DFT results

DSH predicts that Ba4N2HI in R-3m has a calculated E$_{g}$ (direct) of 2.809 eV. PET-OMAD-S (machine-learned potential) gives trigonal InGaTe in P3m1 (+2% uniaxial strain along [0001]) a lowest zone-centre optic mode frequency (negative when imaginary) of 70.79 cm^-1. PBEsol gives monoclinic BaSrLa$_{2}$F$_{10}$ in C2 a heat of formation of -4.03 eV per atom. HSE06 predicts that monoclinic PbSi$_{3}$C$_{3}$Sn in Pm (+2% biaxial strain in the (001) plane) has a mean atomic volume of 16.0 Å3/atom. HSE06 predicts that orthorhombic ScAlTa$_{2}$O$_{8}$ in Cmmm has a calculated E$_{g}$ (direct) of 4.006 eV. LDA gives monoclinic PdSeO$_{3}$ in P2$_{1}$/m (-0.8% biaxial strain in the (001) plane) an E$_{strain}$ of 0.337 meV per atom and an average in-plane stress (σ$_{xx}$ + σ$_{yy}$)/2 (tensile > 0) of -0.300 GPa. PET-MAD-S 1.6 (machine-learned potential) gives CSi3 in Cm (remark: without LO-TO splitting) a top zone-centre optical mode of 747 cm^-1. PET-OMat-S (machine-learned potential) predicts that hexagonal RuGeSi in P-62m has a mean atomic volume of 14.9 Å3/atom. PBEsol predicts that monoclinic Pb$_{4}$STe$_{3}$ in C2/m has a lowest zone-centre optic mode frequency (negative when imaginary) of 34.60 cm^-1. PET-MAD-S 1.6+D3(BJ) (machine-learned potential) predicts that tetragonal LiGaTe$_{2}$ in P-4m2 has a mean atomic volume of 28.9 Å3/atom. HSE06 gives AlB2-type VB$_{2}$ in P6/mmm (+3% uniaxial strain along [0001]) a lowest zone-centre optic mode frequency (negative when imaginary) of 470.7 cm^-1. HSE06 predicts that Sr2MgSb2 in Cmc21 has a calculated bandgap of 1.41 eV. rSCAN predicts that orthorhombic TiMoZnAl in Pmmm has an average DOS within approximately ±0.2 eV of the Fermi level of 0.466 states/eV per atom and a mean magnitude of the group velocity on the Fermi surface of 4.449 10⁵ m/s. PBEsol gives orthorhombic Sr$_{4}$NiPtCu$_{2}$P$_{4}$ in Imm2 a heat of formation of -0.94 eV per atom. r2SCAN-L gives orthorhombic RbAu$_{2}$PS$_{4}$ in I222 a heat of formation of -0.53 eV per atom. PBEsol predicts that the indium gallium aluminum nitride InGaAl2N4 in I-42m (+2.4% biaxial strain in (001), no Poisson relaxation) has a calculated E$_{g}$ (direct) of 1.638 eV.